Calculated properties

[r²SCAN+rVV10//rev-vdW-DF2] the reaction B2* → 2 B* on Al/Co-terminated CoAl(110) (remark: the same calculation in rev-vdW-DF2 missed its lab check; the surface itself rearranges; the saddle has no imaginary mode on a rigid slab; the energy of spin polarization is rev-vdW-DF2's; the slab's lower magnetic state isn't used): activation energy from the adsorbed reactant = 0.09 eV
[RPBE//rev-vdW-DF2] C2H5 adsorbed on the N/Ti-terminated TiN(100) surface (remark: the same calculation in rev-vdW-DF2 missed its lab check): formation energy relative to CH4(g) and H2(g) = 1.89 eV
[rev-vdW-DF2] splitting of SiHOH* into co-products OH* and SiH* on the (321) face of molybdenum (remark: not checked against measurements): surface reaction energy ΔE, each adsorbate in its own cell = -0.78 eV
[RPBE on r²SCAN+rVV10 geometries] ferroelectric Pca2_1 Hf0.5Zr0.5O2(001) film sandwiched between W(110) electrodes under short-circuit conditions, 8 cation planes thick, ordered alloy, bcc W strained to fit the film, abrupt single-domain model, polarization counted from cubic fluorite, with 1 O removed for each outermost cation at its top interface, polarized away from the top interface (remark: not checked against measurements): n-type Schottky barrier shift at the top interface with respect to the stoichiometric case = -0.10 eV